Computed values

harmonic transition-state theory on r²SCAN+rVV10//rev-vdW-DF2 predicts that SiI3CH2CHCH2* dissociation to SiI2CH2CHCH2* + I* on the CoSi2(110) surface exposing both Co and Si (remark: the same calculation in rev-vdW-DF2 missed its lab check on barriers) has a base-10 logarithm of the forward reaction rate constant in s⁻¹ at 200 °C of 7.2, a base-10 logarithm of the forward reaction rate constant in s⁻¹ at 300 °C of 8.2, a base-10 logarithm of the forward reaction rate constant in s⁻¹ at 400 °C of 8.9, a log10 of the reverse rate constant in s⁻¹ at 300 °C, per site at unit coverages of -8.2 and a reactive sticking coefficient at 300 °C (log10) of 0.0.

HSE06 (partly with r²SCAN force constants) + T-matrix and Boltzmann transport predicts that a Cl interstitial in wurtzite gallium nitride (charge state +1, free-carrier scattering neglected, defect concentration 1 × 10²⁰ cm⁻³) (remark: the same calculation in r2SCAN missed its lab check on dopants that give free carriers; the defect's scattering is probably a little low; rough, as a distortion around the defect is nearly unstable) has an average phonon-defect scattering rate at 1 THz of 21 ns⁻¹, an average phonon-defect scattering rate at 1.5 THz of 370 ns⁻¹, an average phonon-defect scattering rate at 2 THz of 58 ns⁻¹, an average phonon-defect scattering rate at 3 THz of 38 ns⁻¹, an average phonon-defect scattering rate at 4 THz of 78 ns⁻¹ and an average phonon-defect scattering rate at 6 THz of 89 ns⁻¹.

r2SCAN meta-GGA gives Ga on As's site next to Si on As's site in zinc-blende GaAs (F-43m) (charge -1, Cs symmetry, atom: the defect's Si, with 4 Ga as neighbours) (remark: the structure may be metastable in r2SCAN; a nearby empty level may soften the modes too much) an Einstein wavenumber ν̃_E in the stiffest direction with the remaining atoms held fixed of 353 cm-1, an Einstein-oscillator wavenumber ν̃_E for one atom vibrating along its second-stiffest axis in an otherwise rigid lattice of 339 cm-1 and an Einstein wavenumber along the softest principal axis (all other atoms fixed) of 294 cm-1.

r²SCAN molecular dynamics predicts that one impact of a neutral 50 eV Ar atom on α-quartz SiO2(0001) with a geminal silanol coverage of 9.7 nm⁻² after HF addition at 5.6 nm⁻² (perpendicular incidence, aimed 0.1 Å off the highest Si atom, path 0.63 Å from O (3.1 Å above the top) and 0.63 Å from H (2.6 Å above the top), substrate at 0 K, depths from the host's highest atom, positive downward, negative above) (remark: one trajectory, not a mean) has a depth of the impinging particle after 0.8 fs of simulation time of -6.35 Å, a depth of the impinging particle after 5 fs of simulation time of -5.70 Å, a depth of the impinging particle after 9.2 fs of simulation time of -5.06 Å, a depth of the impinging particle after 13.5 fs of simulation time of -4.43 Å, a depth of the impinging particle after 16.1 fs of simulation time of -4.09 Å and a depth of the impinging particle after 19.1 fs of simulation time of -3.77 Å.